BeAlB in F-43m, temperature: 300, grain: 20, mass of: Be, mass: 3.0
functional: Boltzmann equation in r2SCAN+rVV10, with Be's mass set to 3
r²SCAN BTE mode-averaged phonon linewidth normalized by frequency at 300 K with mass substitution on one element: 1.39 %
off-diagonal share of the phonon thermal conductivity at 300 K from r2SCAN Boltzmann transport with one atomic species assigned a different mass: 0.78 %
r2SCAN BTE 4ph share of heat-carrying phonon scattering at T = 300 K with mass substitution on one element: 5.0 %
mean free path Λ$_{50}$ at which the normalized cumulative κ$_{lat}$ reaches 0.5 (r²SCAN BTE, one element's mass modified, T = 300 K): 127.6 nm